{"formula": "Σ7 (41-50)[0001] symmetric tilt grain boundary in hcp Zr", "xc": "r²SCAN", "remark": "r2SCAN puts another bulk phase lower; a lower structure may exist; may depend on the cell's size; the boundary is a wide layer", "nearest-neighbour Zr–Zr distance [Å]": 2.86}